{"formula": "In₃AlO₆", "sg": "No. 146", "xc": "BLYP", "hole effective mass (harmonic mean over directions) [m_0]": 2.598}
{"formula": "calcite-type ScBO₃", "sg": "No. 167", "case": "under +2.4% shear between [0001] and [11̄00]", "xc": "vdW-DF-cx", "remark": "doubtful", "hole effective mass (harmonic mean over directions) [m_0]": 1.380}
{"formula": "GaAl₂N₃", "sg": "No. 156", "xc": "mBJ", "hole effective mass (harmonic mean over directions) [m_0]": 0.840}
{"formula": "GeGa₂Sb₂S₇", "sg": "No. 156", "xc": "DFT (PBE)", "hole effective mass (harmonic mean over directions) [m_0]": 0.676}